DFT results

We ran PET-MAD-S 1.6 (machine-learned potential) on CsThS$_2$F (P2$_1$/m) and found that its heat of formation is -2.70 eV per atom.
When the (110) surface plane of neptunium telluride (NpTe) (Fm$\bar{3}$m) (slab thickness = 6.5 Å) is calculated with r2SCAN, the electronic density of states near the Fermi level (within about 0.2 eV) is 0.825 states/eV per atom and the maximum spin magnetic moment on a single atom is 4.335 μ_B.
We ran HSE06 on the (010) surface plane of GeSi$_2$ (P2$_1$/m) (7.8 Å film with H-terminated surfaces) and found that its calculated minimum direct band gap is 1.832 eV and its surface energy referenced to the bulk and molecular H$_2$ is 0.157 J m-2.
When the (100) surface plane of thallium iron sulfide (TlFeS$_2$) (C2/m) (slab thickness = 15.1 Å) is calculated with r²SCAN+rVV10 (remark: not the ground state; doubtful), the electronic density of states near the Fermi level (within about 0.2 eV) is 0.706 states/eV per atom.
We ran HSE12 on the (110) surface plane of indium mercury telluride (In$_6$HgTe$_4$) (P$\bar{1}$) (slab thickness = 4.0 Å) (remark: doubtful: this k-mesh is coarse for a metal) and found that its valence band maximum below the vacuum level is 4.99 eV.
When the (11$\bar{2}$0) surface plane of magnesium silver chloride (MgAgCl$_3$) (R$\bar{3}$) (slab thickness = 13.0 Å) is calculated with PBEsol, the surface energy per unit area is 0.23 J m-2.
When B2 CoFe (Pm$\bar{3}$m) is calculated with PBEsol+DMFT, the largest long-lived d-shell local moment in the paramagnetic state is 2.312 μ_B and the max. d-shell μ$_{inst}$ is 2.617 μ_B.
We ran mBEEF on PdGeS$_2$Se (C2/m) and found that its average electron effective mass is 0.47 m0.